Ta3Nb3As3Sb2P (#5), biaxially strained by -2.25% in the (001) plane / r2SCAN (remark: without LO-TO splitting) / highest Γ-point phonon frequency: 348 1/cm
Ti2Cu3Ag (#187) / PET-OMAD-S (machine-learned potential) / heat of formation: -0.1 eV/atom
Sn4MgS5 (R-3m), on the lattice of Pb4MgS5 / N12 / density of electronic states g(E) within roughly 0.2 eV on either side of the Fermi level: 0.017 states/eV per atom
BaGeAs2O8 (C2/m), -1% biaxial strain in the (001) plane / GW (G0W0 from r2SCAN) / calculated E_gap: 6.1 eV